Calculated properties

Ca3Cr2H12 (P-3m1) | DFT (r2SCAN) | E_form: -0.37 eV per atom
IrSbXeF₁₂ (#9) | r²SCAN+rVV10 | m*_DOS (electrons): 28 m₀ | conduction band effective density of states Nc at 300 K: 3.7e+21 per cm³ | CB1–CB2 separation within the CBM spin channel: 0.07 eV | hole eff. mass: 19 m₀ | valence band DOS mass: 14 m₀ | effective density of states for holes at T = 300 K: 1.3e+21 per cm³
Ba₂PdPtAu₆ (#12) | DFT (r2SCAN) | ε2^inter(0.5 eV): 25 | ε2^inter(0.75 eV): 20 | ε2^inter(1 eV): 13 | ε2^inter(1.25 eV): 13 | ε2^inter(1.5 eV): 15 | ε2^inter(2 eV): 18
NpRh₃ (#221) | DFT (r2SCAN) | electric field gradient Vzz at Rh: -7.63 ×10²¹ V/m² | ηQ(Rh): 0.00
Y₁₂Ni₆Pb (#204) | DFT (r2SCAN) | number of electrons outside the atoms per formula unit: 1.36
Ca₂Rh₃IrSn₄ (#115) | DFT (r2SCAN) | mean Ca Bader volume: 14.5 Å³ | mean Rh Bader volume: 24.0 Å³ | mean Ir Bader volume: 25.3 Å³ | mean Sn Bader volume: 21.7 Å³
Ti₂PtAl (#216) | DFT (r2SCAN) | N(EF) including spin-orbit coupling: 0.13 per eV per atom | cohesive energy with SOC: 5.31 eV per atom
La₅Co₂Al₃ (#63) | DFT (r2SCAN) | reflectance at 450 nm: 54 % | reflectance at 550 nm: 58 % | reflectance at 633 nm: 58 % | reflectance at 650 nm: 58 %